DFT results

## KGaSb4 in Pnma
r2SCAN+rVV10 shifted to the HSE06 gap results
refractive index at 589 nm for light polarized along a: 4.24
b-axis refractive index at 589 nm: 4.95
real part of the refractive index for E ∥ c at 589 nm: 4.14

## CaMg5Pd2 in Immm
DFT-r2SCAN results
σ_abs/V for a small spherical nanoparticle in water at λ = 400–700 nm: 30 μm²/μm³
σ_abs/V for a small spherical nanoparticle in water at λ = 700–1350 nm: 2.2 μm²/μm³